The ligand transfer F* + AlCl3 → Cl* + AlFCl2, which hands Cl to a top Hf atom (originally bonded to 6 F) on HfF<sub>4</sub>(100) slab (A = 1.52 nm² per surface cell) was studied in transition-state theory on rev-vdW-DF2//r2SCAN+rVV10 (remark: r2SCAN+rVV10 missed its lab check on barriers; the products lie above the transition state), where its log10 of the unimolecular rate constant in s⁻¹ at 150 °C, adsorbed state to transition state equals 7.9, its log10 of the unimolecular rate constant in s⁻¹ at 250 °C, adsorbed state to transition state equals 8.7 and its log10 of the unimolecular rate constant in s⁻¹ at 350 °C, adsorbed state to transition state equals 9.2. Within DFT (PBEsol), the band of the bend of OH bonded to Ga and In (the 2nd highest in wavenumber of 3 such; one mode per cell) at the reacting site before the step O-H* + AlMe3 → O-AlMe2* + CH4 on amorphous InGaZnO4 with 6.9 OH per nm² (1.2 nm² cell) (remark: not checked against measurements; one small patch, and a learned potential made the glass; rough, from few k-points) is found to have an IR intensity per cell summed over both in-plane directions of 130 km/mol. a C vacancy with added 2 H near the interface of SiO2 on the polar faces of 4H-SiC (3.8 Å inside 4H-SiC from interface 1, SiO<sub>2</sub>/4H-SiC on the (0001) Si face) was studied in HSE06 hybrid DFT (remark: one site in one model), where its integrated spin density in charge state -2 equals 0.00 Bohr magnetons. gaseous WSCl4 (name: tetrachlorosulfidotungsten) was studied in G0W0@ωB97X-D3(BJ)//ωB97X-D3(BJ) (remark: not checked against measurements), where its E<sub>B</sub> of occupied level 7 (numbered from the HOMO, degenerate levels grouped) equals 13.9 eV, its E<sub>B</sub> of occupied level 8 (numbered from the HOMO, degenerate levels grouped) equals 14.2 eV, its E<sub>B</sub> of occupied level 9 (numbered from the HOMO, degenerate levels grouped) equals 14.6 eV, its E<sub>B</sub> of occupied level 10 (numbered from the HOMO, degenerate levels grouped) equals 14.9 eV, its E<sub>B</sub> of occupied level 11 (numbered from the HOMO, degenerate levels grouped) equals 22.1 eV and its E<sub>B</sub> of occupied level 12 (numbered from the HOMO, degenerate levels grouped) equals 25.0 eV. Within HSE06 hybrid DFT, interstitial H next to interstitial H in ZrSiO4 in I41/amd (charge -1, spin 1/2, about C1 symmetry, nucleus: O with 1 Si at 1.61 Å and 2 Zr at 2.18 to 2.19 Å, 2.19 Å from the atom with the most spin) (remark: this charge is never the stable one) is found to have an isotropic ¹⁷O HFCC of 4.60 MHz, an electron–nuclear dipolar coupling constant T for ¹⁷O (A∥ = A<sub>iso</sub> + 2T) of -1.55 MHz, an e²qQ/h for ¹⁷O of -2.80 MHz, a η<sub>EFG</sub> of 0.89, a site spin magnetisation (Voronoi-cell integration) of 0.031 electrons and an integrated s spin density inside the atomic PAW sphere of -0.001 electrons. Within ωB97M-V//r2SCAN+rVV10, the reaction Al(OH)* + 2 F* → AlF2(OH)(g) at the added Al atom (originally bonded to 5 F) on α-AlF3(01-12) with one added AlF3 unit (1.92 nm² cell) (remark: not checked against measurements) is found to have an etch product desorption energy of 3.71 eV. Within r2SCAN meta-GGA, a Zn atom (bonded to 4 O; 3.25 Å from the defect) at interstitial H (charge -1; as a hydroxyl; nearest metals Ga at 2.1 Å, Ga at 2.3 Å, In at 2.4 Å, Zn at 2.7 Å and Zn at 3.2 Å) in amorphous 2:3:1 indium-gallium-zinc oxide (remark: such values missed their lab check; a learned potential made the glass; the structure isn't a minimum in HSE06; metals trap two of the electrons, and in HSE06 such forms are almost never as stable as charge +1) is found to have a ⁶⁷Zn NQCC (C_Q) of 17.9 MHz and a quadrupolar asymmetry of 0.42. rock salt AlN with P on 8.33% of the anion sites (supercell of Al<sub>48</sub>P<sub>4</sub>N<sub>44</sub>, σ<sub>ij</sub> = 0 for all components) was studied in r2SCAN meta-GGA (remark: the same calculation in r2SCAN+rVV10 missed its lab check), where its ΔE vs. wurtzite (B4) equals 483.6 meV per formula unit.